Computed values

MeNH2 adsorbed on Si0.5Ge0.5(100)-(2×1), with one H on each dimer atom, coverage 0.82 per nm², intact | RPA@PBEsol//r2SCAN+rVV10 (remark: not checked against measurements; one random arrangement of the alloy) | adsorption energy (negative if bound): -0.22 eV
WO/W(110) adsorption system | RPBE//rev-vdW-DF2 (remark: the same calculation in rev-vdW-DF2 missed its lab check) | E_form (ref. W(s), H2O(g), H2(g)): 0.19 eV
bare Cu(111), reaction Hf(NMe2)4 → C8H23HfN4* + H* (by C-H scission; Hf(NMe2)4 = tetrakis(dimethylamido)hafnium) at a full inhibitor layer of thiophene (bound by thiophene → C4H3S* + ½ H2; 4.7 per nm²), less one molecule per cell,, 1.48 nm² cell, gas at 10 Pa | transition-state theory on r2SCAN+rVV10 (remark: not checked against measurements; a product has no bond to the surface, and might desorb; assumes that the H is carried off; with estimated vibrations) | log10 of the net rate per site in s⁻¹ at 150 °C, ignoring competing reactions: -10.8 | log10 of the net rate per site in s⁻¹ at 250 °C, ignoring competing reactions: -9.8 | log10 of the net rate per site in s⁻¹ at 350 °C, ignoring competing reactions: -9.0
a-Ta2O5 slab with 4.7 surface OH per nm², MoO2Cl2 adsorbed on a full inhibitor layer of butylphosphonic acid (bound by BuPO3H2 + OH* → PC4H10O3* + H2O; 4.7 per nm²), less one molecule per cell,, 1.27 nm² cell | transition-state theory on rev-vdW-DF2//r2SCAN+rVV10 (remark: not checked against measurements; one patch of a glass that a learned potential made; the reference layer relaxed to a lower form; the slab has a lower form; with estimated vibrations) | activation energy of non-dissociative desorption at 400 °C (Arrhenius): 0.98 eV | lg(k_des/s⁻¹), molecular desorption, T = 250 °C: 8.4 | lg(k_des/s⁻¹), molecular desorption, T = 400 °C: 10.5 | lg(k_des/s⁻¹), molecular desorption, T = 550 °C: 11.9
Cu2O(100) with 5.6 bridging OH/nm² (model of native copper oxide), reaction butanal → C4H7O* + H* (by C-H scission), 1.43 nm² cell, gas at 10 Pa | transition-state theory on r2SCAN+rVV10 (remark: this method missed its lab check on sticking probabilities; with estimated vibrations) | log10 of the prefactor of the reaction from the adsorbed state in s⁻¹ at 250 °C: 11.7 | log k (base 10, k in s⁻¹) for the surface reaction from the adsorbed state at 250 °C: -1.6
gas-phase dissociation HNEt2⁺ → NHEt⁺ (rearranged) + C2H5, parent molecule: diethylamine | ωB97M-V//ωB97X-D3(BJ) (remark: not checked against measurements) | dissociation energy D_0: 0.78 eV
CH3N(CH3)CH2CHCH2 adsorbed on θ-CuAl2(001) with Al termination | detailed balance with unit sticking on optB88-vdW//rev-vdW-DF2 (remark: the same calculation in rev-vdW-DF2 missed its lab check on binding energies) | log10 of the desorption rate constant in s⁻¹ at 200 °C: -1.5 | log10 of the desorption rate constant in s⁻¹ at 300 °C: 2.1 | log10 of the desorption rate constant in s⁻¹ at 400 °C: 4.7
decomposition of surface-bound CH2NC(CH3)NC to surface-bound CHNC(CH3)NC and hydrogen adatom on Ir(111) | RPBE//rev-vdW-DF2 (remark: not checked against measurements) | ΔE_rxn (species adsorbed separately): -0.11 eV